Computed values

When CoPt2 (Cmcm) is calculated with r²SCAN, the interband ε2 (3 eV) is 15 and the interband ε2 (5 eV) is 5.7.